Simulation summary

Mg$_{5}$HfAu$_{6}$ in C2/m, (100) facet, d$_{slab}$ = 20.9 Å
functional: HSE06
vacuum work function: 4.11 eV

Sn$_{3}$S$_{4}$Se$_{2}$ in R3, two-dimensional crystal, thickness 1 layer
functional: HISS
theoretical smallest valence-to-conduction band gap at the same k-point: 2.689 eV
directional harmonic mean hole mass ⟨1/m$_{h}$*⟩⁻¹: 0.514 m₀

Hf$_{4}$Pt$_{4}$AlInSb$_{2}$ in I-4
functional: r²SCAN
crystal density: 12.48 g/cm3
average distance from each atom to its closest neighbor: 2.688 Å
unit-cell edge length a: 6.294 Å
unit cell dimension c: 12.62 Å
average bond length from In to its 10 closest atoms: 2.988 Å
average bond length from Al to its 10 closest atoms: 2.939 Å

Zr2Ti2CrN5 in R3m, neutral Zr vacancy (site 2 of 2), 40-atom cell
functional: r2SCAN+rVV10
density of states N(E) averaged over approximately E$_{F}$ ± 0.4 eV: 0.296 states/eV per atom
spin polarization near the Fermi level: -5.45 %
max. atomic spin moment m$_{s}$: 2.466 μ_B

Pb$_{5}$Sn$_{2}$Se$_{7}$ in P-1
functional: vdW-DF3-opt1
theoretical highest occupied to lowest unoccupied eigenvalue gap: 0.049 eV

WPt$_{5}$Cu$_{4}$ in P4/mmm
functional: PET-OMat-S (machine-learned potential)
lowest zone-center optical phonon frequency (negative if imaginary): 38.56 cm⁻¹

Ga$_{7}$P$_{2}$As$_{2}$Sb$_{3}$ in Cm, neutral Ga antisite on the As site (site 1 of 2), 42-atom supercell, referenced to the pure elements
functional: LDA
remark: doubtful: it includes the strain energy of another functional's geometry
formation energy E$_{f}$: 1.56 eV

In2Ga2Se3Te in Pm, sheet, 3 layers
functional: r2SCAN+D3(BJ)
remark: doubtful
EA: 4.80 eV

LaZr$_{2}$NbO$_{8}$ in I-4, neutral Nb antisite on the Zr site (4-fold site), 24-atom supercell, referenced to the pure elements
functional: r²SCAN
formation energy E$_{f}$: 3.31 eV

AgCuGa2Se4 in I-4
functional: HSE06
VRH shear modulus G: 24.65 GPa
aggregate Young's modulus Y (VRH): 65.00 GPa
C$_{11}$: 81.05 GPa
C$_{12}$: 48.02 GPa
C$_{13}$: 49.95 GPa
C$_{33}$: 79.60 GPa

In$_{3}$PAs$_{2}$ in Imm2, (100) facet, d$_{slab}$ = 8.5 Å
functional: PET-MAD-S 1.6 (machine-learned potential)
γ$_{surf}$: 0.61 J m-2

Sc$_{2}$GeN in P6$_{3}$/mmc
functional: optPBE-vdW
remark: doubtful: it includes the strain energy of another functional's geometry
formation energy from the elements: -1.40 eV atom⁻¹

YLuS$_{3}$ in Cmcm, neutral He interstitial, 30-atom supercell, referenced to the pure elements
functional: HSE06
remark: doubtful: it includes the strain energy of another functional's geometry
formation energy E$_{f}$: 1.24 eV

Li$_{4}$OBrCl in Cmcm
functional: CAM-B3LYP
theoretical energy gap: 9.54 eV

Ge$_{2}$Si$_{7}$C in Cm
functional: HSE06
density of states N(E) averaged over approximately E$_{F}$ ± 0.4 eV: 0.025 states/eV per atom

Nb$_{6}$SnWS$_{16}$ in Pm
functional: rev-vdW-DF2
average bond length from W to its 6 closest atoms: 2.419 Å
average bond length from Sn to its 6 closest atoms: 2.599 Å

Y$_{6}$UO$_{12}$ in R-3, neutral Li interstitial, simulation box of 38 atoms
functional: DSH
theoretical highest occupied to lowest unoccupied eigenvalue gap: 3.735 eV
total spin moment per cell: 1 μ_B
max. atomic spin moment m$_{s}$: 0.552 μ_B

CoSn in P6$_{3}$/mmc, (10-10) facet, d$_{slab}$ = 6.7 Å
functional: PBEsol
density of states N(E) averaged over approximately E$_{F}$ ± 0.2 eV: 0.983 states/eV per atom

Ba3Sr3AgZn2 in P31m, Hg substituting for Zn, 1 in 6
functional: HSE06
density of states N(E) averaged over approximately E$_{F}$ ± 0.4 eV: 1.064 states/eV per atom

β-TcCl$_{3}$, neutral Cl interstitial, in the chlorine-rich limit, using a cell of 32 atoms
functional: rVV10
formation energy E$_{f}$: 1.52 eV

Ag$_{2}$SbF$_{8}$ in C2/m
functional: r2SCAN+D3(BJ)
remark: doubtful: it includes the strain energy of another functional's geometry
formation energy from the elements: -1.95 eV atom⁻¹

Rh2InP in Pmmn, (100) surface, 7.1 Å film
functional: r²SCAN
average distance from each atom to its closest neighbor: 2.355 Å
film thickness measured between the outermost atomic centers: 5.366 Å
shortest interatomic distance: 2.198 Å

TaWMo$_{5}$ in I4mm, Hf dopant on a Mo site (site 1 of 5), substituted fraction x = 1/25
functional: HSE03
density of states N(E) averaged over approximately E$_{F}$ ± 0.4 eV: 0.406 states/eV per atom

FeCoNi$_{2}$ in P-3m1
functional: HSE06
theoretical energy gap: 0.00 eV